crystal  symmetry  theory  volume [Å³ per atom]
Cd4CsP3  P4/mmm  r²SCAN  26.4
Ir4Mo3Sn8  P-3m1  r²SCAN  19.7
Ga3InSe4  Pm  r2SCAN+rVV10  25.7
BaPbHf2O6  Fm-3m  HSE  14.3
AlSiTeY  P3m1  r²SCAN  26.1
Cs2SnH2Cl4  C2/m  r²SCAN  30.0
F11PSi2  P3m1  r2SCAN+rVV10  15.4
B5CMg3  P-62m  r²SCAN  9.1